Simulation summary

- α-cristobalite SiO₂ (101) with silanol number αOH = 4.9 nm⁻² (single silanols), O atom (in C3H9O4Si; bonded to O and Si) of the adsorbed product of the step O-SiMe2(OMe)* + O3 → O-SiMe(OMe)(OOOMe)* (earlier: SiMe2(OMe)2 binds at O-H and loses OMe as MeOH), adsorbate coverage of 0.61 per nm²: r2SCAN+rVV10 (remark: the product may have lower forms) O-O bond distance 1.45 Å, bonded O–Si distance 1.68 Å, vertical distance above the highest heavy atom of the adsorbate-free surface 2.5 Å
- hydroxyl-terminated α-Al₂O₃(0001) at a bridging OH coverage of 15.3 nm⁻², O atom (in C4H10AlO3; bonded to O and C; accepting an H bond from O) of the adsorbed product of the step O-AlEt2* + O3 → O-AlEt(CH2CH2-OOOH)* (earlier: AlEt3 monomer binds at O-H and loses Et as C2H6), adsorbate coverage of 0.73 per nm²: r2SCAN+rVV10 (remark: the product may have lower forms) O-O bond distance 1.42 Å, bonded O–C distance 1.47 Å, r(H···A) as hydrogen-bond acceptor from O–H 1.83 Å, vertical distance above the highest heavy atom of the adsorbate-free surface 2.5 Å
- bixbyite yttrium oxide, O-Ge pair (Oᵢ–Ge_Y), q = +2, point group C1: r2SCAN O–O bond length at the defect 1.434 Å, total spin magnetic moment 1 μB
- 4H-SiC(0001̄):H (one H on every first-layer C), O atom (in HO2; bonded to O, and to C of the surface) of reacted O2 (turned into HO2 (with H from the slab, on C)), adsorbate coverage of 1.02 per nm²: r2SCAN+rVV10 (remark: other products may be lower) O-O bond distance 1.51 Å, r(O_ads–C_surf) 1.43 Å, vertical distance above the highest heavy atom of the adsorbate-free surface 1.4 Å
- monoclinic zirconia (space group No. 14), O-Si pair (Oᵢ–Si_Zr), charge state +1, 3-fold coordinated O site, C1 symmetry: r2SCAN O–O bond length at the defect 1.349 Å, average distance between the defect Si atom and 2 neighboring O atoms 1.756 Å, total spin magnetic moment 1 μB
- o-hafnium oxide (space group No. 29), O-Si pair (Oᵢ–Si_Hf), q = +1, point group C1: RPBE at r2SCAN's lattice O–O bond length at the defect 1.361 Å, average distance between the defect Si atom and 3 neighboring O atoms 1.777 Å